Calculated properties

GdNpSe<sub>4</sub> [Imm2] by r2SCAN+rVV10 => density of states at the Fermi energy 0.55 per eV per atom
Ti<sub>2</sub>Mn<sub>3</sub>Sb<sub>2</sub> [R3m] by r2SCAN => density of states at the Fermi energy 0.56 per eV per atom